Computed values

With transition-state theory on ωB97M-V//PBE0-D3(BJ), we obtain for the gas-phase reaction Hf(NMe2)3(NiPr2) → HfH(NMe2)3 + iPrN=CMe2 (remark: not checked against measurements; the saddle lies below the separated products) a log10 of the high-pressure-limit rate constant in s⁻¹ at 200 °C of -4.5, a log10 of the high-pressure-limit rate constant in s⁻¹ at 300 °C of -1.4 and a log10 of the high-pressure-limit rate constant in s⁻¹ at 400 °C of 0.7.
With transition-state theory on ωB97M-V//PBE0-D3(BJ), we obtain for the gas-phase reaction Hf(NHtBu)4 → Hf(NH2)(NHtBu)3 + Me2C=CH2 (remark: not checked against measurements) a log10 of the high-pressure-limit rate constant in s⁻¹ at 200 °C of -19.0, a log10 of the high-pressure-limit rate constant in s⁻¹ at 300 °C of -13.3 and a log10 of the high-pressure-limit rate constant in s⁻¹ at 400 °C of -9.3.
Calculations on the gas-phase reaction Nb(NMe2)5 → NbH(NMe2)4 + MeN=CH2 with transition-state theory on CCSD(T)//PBE0-D3(BJ) (remark: not checked against measurements; the saddle lies below the separated products) yield a log10 of the high-pressure-limit rate constant in s⁻¹ at 200 °C of -3.0, a log10 of the high-pressure-limit rate constant in s⁻¹ at 300 °C of -0.2 and a log10 of the high-pressure-limit rate constant in s⁻¹ at 400 °C of 1.8.
Calculations on the gas-phase reaction In(NMe2) → InH + MeN=CH2 with transition-state theory on PBE0-D3(BJ) (remark: not checked against measurements; the saddle lies below the separated products) yield a log10 of the high-pressure-limit rate constant in s⁻¹ at 200 °C of -1.2, a log10 of the high-pressure-limit rate constant in s⁻¹ at 300 °C of 1.5 and a log10 of the high-pressure-limit rate constant in s⁻¹ at 400 °C of 3.3.
With transition-state theory on ωB97M(2)//PBE0-D3(BJ), we obtain for the gas-phase reaction InH2(hmds) → InH + SiMe3(NHSiMe3) (hmds: bis(trimethylsilyl)amido) (remark: not checked against measurements) a log10 of the high-pressure-limit rate constant in s⁻¹ at 200 °C of -8.3, a log10 of the high-pressure-limit rate constant in s⁻¹ at 300 °C of -4.6 and a log10 of the high-pressure-limit rate constant in s⁻¹ at 400 °C of -1.9.
Calculations on the gas-phase reaction Si(NEtMe)(OMe)3 → Si(NHMe)(OMe)3 + C2H4 with transition-state theory on CCSD(T)//PBE0-D3(BJ) (remark: not checked against measurements) yield a log10 of the high-pressure-limit rate constant in s⁻¹ at 200 °C of -19.0, a log10 of the high-pressure-limit rate constant in s⁻¹ at 300 °C of -13.3 and a log10 of the high-pressure-limit rate constant in s⁻¹ at 400 °C of -9.3.
With transition-state theory on r2SCAN-D4//PBE0-D3(BJ), we obtain for the gas-phase reaction WO2HF → WO2 + HF (remark: not checked against measurements; the saddle lies below the separated products; the program warned about an electronic state) a log10 of the high-pressure-limit rate constant in s⁻¹ at 200 °C of -25.9, a log10 of the high-pressure-limit rate constant in s⁻¹ at 300 °C of -18.4 and a log10 of the high-pressure-limit rate constant in s⁻¹ at 400 °C of -13.2.
Calculations on the gas-phase reaction Ti(nBu)(NMe2)3 → TiH(NMe2)3 + C4H8 (C4H8: 1-butene) with transition-state theory on CCSD(T)//ωB97M-V (remark: not checked against measurements) yield a log10 of the high-pressure-limit rate constant in s⁻¹ at 200 °C of -4.0, a log10 of the high-pressure-limit rate constant in s⁻¹ at 300 °C of -1.0 and a log10 of the high-pressure-limit rate constant in s⁻¹ at 400 °C of 1.0.
Calculations on the gas-phase reaction SbH2(NEt2) → SbH3 + EtN=CHMe with transition-state theory on ωB97M(2)//PBE0-D3(BJ) (remark: not checked against measurements) yield a log10 of the high-pressure-limit rate constant in s⁻¹ at 200 °C of -16.4, a log10 of the high-pressure-limit rate constant in s⁻¹ at 300 °C of -11.2 and a log10 of the high-pressure-limit rate constant in s⁻¹ at 400 °C of -7.5.
Calculations on the gas-phase reaction Si(NMe2)3(NiPr2) → SiH(NMe2)3 + iPrN=CMe2 with transition-state theory on PBE0-D3(BJ) (remark: not checked against measurements) yield a log10 of the high-pressure-limit rate constant in s⁻¹ at 200 °C of -20.8, a log10 of the high-pressure-limit rate constant in s⁻¹ at 300 °C of -14.9 and a log10 of the high-pressure-limit rate constant in s⁻¹ at 400 °C of -10.8.
Calculations on the gas-phase reaction AsH2(iBu) → AsH + isobutane with transition-state theory on ωB97M-V//PBE0-D3(BJ) (remark: not checked against measurements; the products need a change of spin) yield a log10 of the high-pressure-limit rate constant in s⁻¹ at 200 °C of -8.7, a log10 of the high-pressure-limit rate constant in s⁻¹ at 300 °C of -4.9 and a log10 of the high-pressure-limit rate constant in s⁻¹ at 400 °C of -2.2.
Calculations on the gas-phase reaction MoHCl3 → MoCl2 + HCl with transition-state theory on ωB97M-V//PBE0-D3(BJ) (remark: not checked against measurements; spin-contaminated; the products need a change of spin) yield a log10 of the high-pressure-limit rate constant in s⁻¹ at 200 °C of -12.2, a log10 of the high-pressure-limit rate constant in s⁻¹ at 300 °C of -7.6 and a log10 of the high-pressure-limit rate constant in s⁻¹ at 400 °C of -4.3.
With transition-state theory on PBE0-D3(BJ), we obtain for the gas-phase reaction GeH3(OEt) → GeH2 + EtOH (remark: not checked against measurements) a log10 of the high-pressure-limit rate constant in s⁻¹ at 200 °C of -11.4, a log10 of the high-pressure-limit rate constant in s⁻¹ at 300 °C of -7.0 and a log10 of the high-pressure-limit rate constant in s⁻¹ at 400 °C of -3.9.
With transition-state theory on r2SCAN-D4//PBE0-D3(BJ), we obtain for the gas-phase reaction AlCl2(NHtBu) → AlCl2(NH2) + Me2C=CH2 (remark: not checked against measurements) a log10 of the high-pressure-limit rate constant in s⁻¹ at 200 °C of -16.2, a log10 of the high-pressure-limit rate constant in s⁻¹ at 300 °C of -10.9 and a log10 of the high-pressure-limit rate constant in s⁻¹ at 400 °C of -7.1.
Calculations on the gas-phase reaction GeH3(tBu) → GeH2 + isobutane with transition-state theory on PBE0-D3(BJ) (remark: not checked against measurements) yield a log10 of the high-pressure-limit rate constant in s⁻¹ at 200 °C of -12.1, a log10 of the high-pressure-limit rate constant in s⁻¹ at 300 °C of -7.5 and a log10 of the high-pressure-limit rate constant in s⁻¹ at 400 °C of -4.3.
Calculations on the gas-phase reaction Nb(OEt)5 → NbH(OEt)4 + MeCHO with transition-state theory on ωB97M(2)//PBE0-D3(BJ) (remark: not checked against measurements; the saddle lies below the separated products) yield a log10 of the high-pressure-limit rate constant in s⁻¹ at 200 °C of -5.7, a log10 of the high-pressure-limit rate constant in s⁻¹ at 300 °C of -2.4 and a log10 of the high-pressure-limit rate constant in s⁻¹ at 400 °C of 0.0.
Calculations on the gas-phase reaction Sc(OEt)3 → ScH(OEt)2 + MeCHO with transition-state theory on ωB97M(2)//PBE0-D3(BJ) (remark: not checked against measurements; the saddle lies below the separated products) yield a log10 of the high-pressure-limit rate constant in s⁻¹ at 200 °C of -8.9, a log10 of the high-pressure-limit rate constant in s⁻¹ at 300 °C of -4.2 and a log10 of the high-pressure-limit rate constant in s⁻¹ at 400 °C of -0.8.
Calculations on the gas-phase reaction AlCl2(StBu) → AlCl2(SH) + Me2C=CH2 with transition-state theory on ωB97M-V//PBE0-D3(BJ) (remark: not checked against measurements) yield a log10 of the high-pressure-limit rate constant in s⁻¹ at 200 °C of -7.6, a log10 of the high-pressure-limit rate constant in s⁻¹ at 300 °C of -3.7 and a log10 of the high-pressure-limit rate constant in s⁻¹ at 400 °C of -1.0.
With transition-state theory on r2SCAN-D4//PBE0-D3(BJ), we obtain for the gas-phase reaction SiH3(NEtMe) → SiH4 + MeN=CHMe (remark: not checked against measurements) a log10 of the high-pressure-limit rate constant in s⁻¹ at 200 °C of -17.7, a log10 of the high-pressure-limit rate constant in s⁻¹ at 300 °C of -12.3 and a log10 of the high-pressure-limit rate constant in s⁻¹ at 400 °C of -8.4.
With transition-state theory on ωB97M-V//PBE0-D3(BJ), we obtain for the gas-phase reaction Sn(tBu)4 → SnH(tBu)3 + Me2C=CH2 (remark: not checked against measurements) a log10 of the high-pressure-limit rate constant in s⁻¹ at 200 °C of -23.9, a log10 of the high-pressure-limit rate constant in s⁻¹ at 300 °C of -17.2 and a log10 of the high-pressure-limit rate constant in s⁻¹ at 400 °C of -12.4.
Calculations on the gas-phase reaction Te(NHtBu)2 → Te(NH2)(NHtBu) + Me2C=CH2 with transition-state theory on ωB97M-V//PBE0-D3(BJ) (remark: not checked against measurements) yield a log10 of the high-pressure-limit rate constant in s⁻¹ at 200 °C of -18.1, a log10 of the high-pressure-limit rate constant in s⁻¹ at 300 °C of -12.6 and a log10 of the high-pressure-limit rate constant in s⁻¹ at 400 °C of -8.7.
With transition-state theory on r2SCAN-D4//PBE0-D3(BJ), we obtain for the gas-phase reaction Zr(NMe2)3(NEtMe) → Zr(NHMe)(NMe2)3 + C2H4 (remark: not checked against measurements) a log10 of the high-pressure-limit rate constant in s⁻¹ at 200 °C of -16.1, a log10 of the high-pressure-limit rate constant in s⁻¹ at 300 °C of -10.9 and a log10 of the high-pressure-limit rate constant in s⁻¹ at 400 °C of -7.3.
With transition-state theory on CCSD(T)//PBE0-D3(BJ), we obtain for the gas-phase reaction Sb(OiPr)3 → Sb(OH)(OiPr)2 + propene (remark: not checked against measurements) a log10 of the high-pressure-limit rate constant in s⁻¹ at 200 °C of -14.0, a log10 of the high-pressure-limit rate constant in s⁻¹ at 300 °C of -9.2 and a log10 of the high-pressure-limit rate constant in s⁻¹ at 400 °C of -5.7.
Calculations on the gas-phase reaction ZrCp2(OiPr)2 → ZrCp2H(OiPr) + Me2CO with transition-state theory on ωB97M-V//PBE0-D3(BJ) (remark: not checked against measurements) yield a log10 of the high-pressure-limit rate constant in s⁻¹ at 200 °C of -9.4, a log10 of the high-pressure-limit rate constant in s⁻¹ at 300 °C of -5.4 and a log10 of the high-pressure-limit rate constant in s⁻¹ at 400 °C of -2.6.
With transition-state theory on CCSD(T)//PBE0-D3(BJ), we obtain for the gas-phase reaction Si(iBu)F3 → SiHF3 + Me2C=CH2 (remark: not checked against measurements) a log10 of the high-pressure-limit rate constant in s⁻¹ at 200 °C of -22.3, a log10 of the high-pressure-limit rate constant in s⁻¹ at 300 °C of -16.2 and a log10 of the high-pressure-limit rate constant in s⁻¹ at 400 °C of -11.8.
Calculations on the gas-phase reaction SiH3Cl → SiHCl + H2 with transition-state theory on PBE0-D3(BJ) (remark: not checked against measurements) yield a log10 of the high-pressure-limit rate constant in s⁻¹ at 200 °C of -13.6, a log10 of the high-pressure-limit rate constant in s⁻¹ at 300 °C of -8.8 and a log10 of the high-pressure-limit rate constant in s⁻¹ at 400 °C of -5.3.
Calculations on the gas-phase reaction Al(NMe2)3 → AlH(NMe2)2 + MeN=CH2 with transition-state theory on ωB97M-V//PBE0-D3(BJ) (remark: not checked against measurements) yield a log10 of the high-pressure-limit rate constant in s⁻¹ at 200 °C of -6.4, a log10 of the high-pressure-limit rate constant in s⁻¹ at 300 °C of -2.9 and a log10 of the high-pressure-limit rate constant in s⁻¹ at 400 °C of -0.4.
Calculations on the gas-phase reaction AsH2(SMe) → AsH + MeSH with transition-state theory on r2SCAN-D4//PBE0-D3(BJ) (remark: not checked against measurements; the products need a change of spin) yield a log10 of the high-pressure-limit rate constant in s⁻¹ at 200 °C of -5.7, a log10 of the high-pressure-limit rate constant in s⁻¹ at 300 °C of -2.3 and a log10 of the high-pressure-limit rate constant in s⁻¹ at 400 °C of 0.1.
With transition-state theory on ωB97M(2)//PBE0-D3(BJ), we obtain for the gas-phase reaction Cd(NMe2)2 → CdH(NMe2) + MeN=CH2 (remark: not checked against measurements) a log10 of the high-pressure-limit rate constant in s⁻¹ at 200 °C of -6.5, a log10 of the high-pressure-limit rate constant in s⁻¹ at 300 °C of -3.1 and a log10 of the high-pressure-limit rate constant in s⁻¹ at 400 °C of -0.6.
With transition-state theory on ωB97M-V//PBE0-D3(BJ), we obtain for the gas-phase reaction AlH2Et → AlH3 + C2H4 (remark: not checked against measurements; the saddle lies below the separated products) a log10 of the high-pressure-limit rate constant in s⁻¹ at 200 °C of -1.2, a log10 of the high-pressure-limit rate constant in s⁻¹ at 300 °C of 1.2 and a log10 of the high-pressure-limit rate constant in s⁻¹ at 400 °C of 2.9.
Calculations on the gas-phase reaction Al(iBu)Cl2 → AlHCl2 + Me2C=CH2 with transition-state theory on r2SCAN-D4//PBE0-D3(BJ) (remark: not checked against measurements; the saddle lies below the separated products) yield a log10 of the high-pressure-limit rate constant in s⁻¹ at 200 °C of 0.8, a log10 of the high-pressure-limit rate constant in s⁻¹ at 300 °C of 2.9 and a log10 of the high-pressure-limit rate constant in s⁻¹ at 400 °C of 4.3.
With transition-state theory on PBE0-D3(BJ), we obtain for the gas-phase reaction ZrCl3(OMe) → ZrHCl3 + HCHO (remark: not checked against measurements; the saddle lies below the separated products) a log10 of the high-pressure-limit rate constant in s⁻¹ at 200 °C of -15.2, a log10 of the high-pressure-limit rate constant in s⁻¹ at 300 °C of -10.1 and a log10 of the high-pressure-limit rate constant in s⁻¹ at 400 °C of -6.5.